tetragonal Ca5Ge2Bi [I4/mcm] by r²SCAN => 6p orbital population per Bi atom (occupied states) 4.9, VBM-referenced center of mass of the occupied Bi 6p partial DOS -2.50 eV
Mg3Au2Zn2P4 [P-3m1], 197Au Mössbauer spectrum by r²SCAN => quadrupole splitting (QS) at the Au site 5.22 mm/s, V_zz at the Au nucleus 49.2 ×10²¹ V/m², Au-site field-gradient asymmetry parameter 0.00
tetragonal LaHfZrIr2 [I-4m2], 193Ir Mössbauer resonance by r²SCAN => quadrupole splitting (QS) at the Ir site -3.14 mm/s, V_zz at the Ir nucleus -20.3 ×10²¹ V/m², Ir-site field-gradient asymmetry parameter 0.12
tetragonal FeCoAl2 [P4/mmm] by r²SCAN + SOC => μ_orb of Fe (spins ∥ c) 0.043 μB, μ_orb of Co (spins ∥ c) 0.026 μB, Fe orbital moment for magnetization along the a axis 0.044 μB, Co orbital moment for magnetization along the a axis 0.030 μB
CrAu5 [Cmmm] by r²SCAN + SOC => μ_orb of Cr (spins ∥ b) -0.026 μB, Cr orbital moment for magnetization along the a axis -0.029 μB
rhombohedral Sb8Te9 [R-3m] by r²SCAN + SOC (remark: The undoped crystal's own electrons and holes change the coefficient by 10 μV/K or more up to 10¹⁹ per cm³ at 300 K, up to 10²⁰ at 600 K and up to 10²⁰ at 900 K, and the second set's often at heavier doping and lower temperature too. Those values, of which some even have their sign reversed, hang on the overlap, and on giving electrons and holes the same relaxation time. r2SCAN can close a real gap. HSE06 gives these bands no gap) => S_a (undoped, 600 K) 15 μV/K, S_a (undoped, 900 K) -8 μV/K, Seebeck tensor component S_cc at 300 K without doping 134 μV/K
orthorhombic AuPSe [Pca21], 197Au Mössbauer resonance by r²SCAN+rVV10 => quadrupole splitting (QS) at the Au site 2.57 mm/s, V_zz at the Au nucleus 24.1 ×10²¹ V/m², Au-site field-gradient asymmetry parameter 0.18
CrPd5Ag2 [I4/mmm] by r²SCAN + SOC => MAE density -1.04 MJ/m³, magnetic anisotropy ΔE -0.79 meV per magnetic atom
BaMgPt [P4/nmm] by r²SCAN => V_zz at the Pt nucleus -12.4 ×10²¹ V/m², Pt-site field-gradient asymmetry parameter 0.00
orthorhombic NiPd3 [Pmm2] by r²SCAN => ⟨q_Bader⟩(Ni) 0.37 e, ⟨q_Bader⟩(Pd) -0.12 e
hexagonal Nb2Mn3Ni [P63/mmc] by r²SCAN + SOC => μ_orb of Nb (spins ∥ c) -0.001 μB, μ_orb of Mn (spins ∥ c) 0.004 μB, Nb orbital moment for magnetization along the a axis 0.002 μB, Mn orbital moment for magnetization along the a axis 0.005 μB
CsIrHF6 [P1], 193Ir Mössbauer spectrum by r²SCAN => quadrupole splitting (QS) at the Ir site -4.98 mm/s, V_zz at the Ir nucleus -30.0 ×10²¹ V/m², Ir-site field-gradient asymmetry parameter 0.69